- Co5Pt7 (Cm), neutral Pt-on-Co antisite (site 3 of 5), 36-atom cell: EV93 density of states N(E) averaged over approximately E_F ± 0.4 eV 1.008 states/eV per atom, spin polarisation of the electronic states near the Fermi level -45.22 %, net spin magnetization integrated over the cell 33.12 μB, highest spin moment of any atom 1.952 μB
- AuCu₂Zn (Pmm2, No. 25): r2SCAN density of states N(E) averaged over approximately E_F ± 0.4 eV 0.278 states/eV per atom
- TiAl2 (Cmmm): r²SCAN+D3(BJ)-ATM density of states N(E) averaged over approximately E_F ± 0.4 eV 0.432 states/eV per atom
- RhPdCuAl (F-43m), neutral Rh-on-Pd antisite, 32-atom cell: r²SCAN+SOC density of states N(E) averaged over approximately E_F ± 0.4 eV 0.455 states/eV per atom
- Mn₃FeSi₄ (R3, No. 146), neutral iron vacancy, 32-atom host supercell: HSE06 density of states N(E) averaged over approximately E_F ± 0.4 eV 0.298 states/eV per atom, spin polarisation of the electronic states near the Fermi level -17.36 %, net spin magnetization integrated over the cell 33.97 μB, highest spin moment of any atom 2.984 μB
- Zr₆RuTe₂ (P31m, No. 157), chlorine atom occupying a tellurium lattice site, 1 of 6 replaced: PBEsol density of states N(E) averaged over approximately E_F ± 0.4 eV 0.827 states/eV per atom
- Ni3InSnSe2 (R-3m): LDA density of states N(E) averaged over approximately E_F ± 0.4 eV 0.548 states/eV per atom
- L21 MnCo₂Ge, lutetium atom occupying a manganese lattice site, 1 of 8 replaced: PBEsol density of states N(E) averaged over approximately E_F ± 0.4 eV 0.416 states/eV per atom, spin polarisation of the electronic states near the Fermi level 58.60 %, net spin magnetization integrated over the cell 36 μB, highest spin moment of any atom 3.068 μB
- Pd₅Au₂Cu (Pbam, No. 55): SCAN+rVV10 density of states N(E) averaged over approximately E_F ± 0.4 eV 1.042 states/eV per atom
- Ir₃Cu (C2/m, No. 12): r²SCAN+SOC density of states N(E) averaged over approximately E_F ± 0.4 eV 0.866 states/eV per atom
- TiAgCu₄ (F4̄3m, No. 216), gold atom occupying a copper lattice site, 1 of 16 replaced: MS-PBEl density of states N(E) averaged over approximately E_F ± 0.4 eV 0.586 states/eV per atom
- Ca3PdGa3Ge2 (P31m), neutral Pd-on-Ge antisite, 54-atom cell: optB88-vdW density of states N(E) averaged over approximately E_F ± 0.4 eV 0.358 states/eV per atom
- AlSbSe₄ (C2/m, No. 12), neutral interstitial selenium, 36-atom host supercell: r²SCAN+D3(BJ) density of states N(E) averaged over approximately E_F ± 0.4 eV 0.332 states/eV per atom
- PtPdTe3S, sheet: LDA density of states N(E) averaged over approximately E_F ± 0.4 eV 0.473 states/eV per atom
- Sc₃Ru₂Ni (P4/mmm, No. 123), iron atom occupying a nickel lattice site, 1 of 4 replaced: PBEsol density of states N(E) averaged over approximately E_F ± 0.4 eV 0.692 states/eV per atom, spin polarisation of the electronic states near the Fermi level -19.39 %, net spin magnetization integrated over the cell 1.713 μB, highest spin moment of any atom 1.823 μB
- Ti3Sn (Pm-3m), Fe substituting for Ti, 1 in 24: HSE06 density of states N(E) averaged over approximately E_F ± 0.4 eV 0.487 states/eV per atom, spin polarisation of the electronic states near the Fermi level -2.81 %, net spin magnetization integrated over the cell 5.572 μB, highest spin moment of any atom 3.198 μB
- In₆P₂As₃Sb (P3m1, No. 156), neutral indium vacancy (site 4 of 6), 36-atom host supercell: HISS density of states N(E) averaged over approximately E_F ± 0.4 eV 0.264 states/eV per atom
- Co₄Pt₅Zn (P4/mmm, No. 123): PBEsol density of states N(E) averaged over approximately E_F ± 0.4 eV 1.032 states/eV per atom, spin polarisation of the electronic states near the Fermi level -55.88 %, G_VRH 109.3 GPa, E_VRH 284.6 GPa, elastic stiffness c11 441.8 GPa, elastic stiffness c12 108.5 GPa
- IrCuO4 (I41md), neutral Ir vacancy, 24-atom cell: optB86b-vdW+U density of states N(E) averaged over approximately E_F ± 0.4 eV 0.590 states/eV per atom
- ZrPdAl5 (P4/mmm): HSE03 density of states N(E) averaged over approximately E_F ± 0.4 eV 0.336 states/eV per atom
- Ba₃EuTi₄O₁₀ (I4/mmm, No. 139): PBEsol density of states N(E) averaged over approximately E_F ± 0.4 eV 0.683 states/eV per atom, spin polarisation of the electronic states near the Fermi level 46.09 %, highest spin moment of any atom 6.717 μB, mixing enthalpy with respect to P4/mmm Ba₂Ti₂O₅ and P4/mmm Eu₂Ti₂O₅ 21.38 meV atom⁻¹
- filled skutterudite SrPt₄Ge₁₂, silicon atom occupying a germanium lattice site, with 8.33% silicon: HISS density of states N(E) averaged over approximately E_F ± 0.4 eV 0.367 states/eV per atom
- Ni8Si (I4/mmm), neutral H interstitial, 27-atom cell: PBEsol density of states N(E) averaged over approximately E_F ± 0.4 eV 1.295 states/eV per atom, spin polarisation of the electronic states near the Fermi level -24.29 %, net spin magnetization integrated over the cell 5.764 μB, highest spin moment of any atom 0.299 μB
- D024 TiPd₃ (P6₃/mmc, No. 194): LAK (remark: doubtful: the average over energy may be far from the value at the Fermi level itself, and can even change the other way) density of states N(E) averaged over approximately E_F ± 0.4 eV 0.483 states/eV per atom
- Mg12AuIn3 (P4/mmm), neutral Ar interstitial, 32-atom cell: PBEsol density of states N(E) averaged over approximately E_F ± 0.4 eV 0.397 states/eV per atom
- CaMg₂Pd₉ (P4/mmm, No. 123), nickel atom occupying a palladium lattice site (site 3 of 4), 1 of 18 replaced: r2SCAN density of states N(E) averaged over approximately E_F ± 0.4 eV 0.736 states/eV per atom, spin polarisation of the electronic states near the Fermi level -14.43 %, net spin magnetization integrated over the cell 2.31 μB, highest spin moment of any atom 0.958 μB
- Ir₄NbSn₇ (Immm, No. 71), closely spaced impurity pair: PBEsol density of states N(E) averaged over approximately E_F ± 0.4 eV 0.380 states/eV per atom
- V5BGe3 (P63/mcm), C substituting for B, 1 in 4: HSE12s density of states N(E) averaged over approximately E_F ± 0.4 eV 0.520 states/eV per atom
- Nb₃Mo₂CrC₅N (Cm, No. 8): HSE06 (remark: not the ground state; doubtful: the cell isn't fully relaxed) density of states N(E) averaged over approximately E_F ± 0.4 eV 0.303 states/eV per atom, spin polarisation of the electronic states near the Fermi level 9.28 %, highest spin moment of any atom 2.424 μB, mixing enthalpy with respect to C2/m Nb₃Mo₂CrN₆ and C2/m Nb₃Mo₂CrC₆ -39.14 meV atom⁻¹
- Zr₅NbAu₂ (P4̄m2, No. 115): PBEsol density of states N(E) averaged over approximately E_F ± 0.4 eV 0.902 states/eV per atom, mixing enthalpy with respect to Pm3̄n Nb₃Au and Pm3̄n Zr₃Au -4.706 meV atom⁻¹
- RuCo₃CuAl₃ (P4mm, No. 99): HSE06 density of states N(E) averaged over approximately E_F ± 0.4 eV 0.299 states/eV per atom, spin polarisation of the electronic states near the Fermi level -15.13 %, highest spin moment of any atom 2.173 μB
- Ti₂PtAl₃ (P6₃/mmc, No. 194): revTPSS density of states N(E) averaged over approximately E_F ± 0.4 eV 0.844 states/eV per atom, spin polarisation of the electronic states near the Fermi level -9.61 %, highest spin moment of any atom 0.484 μB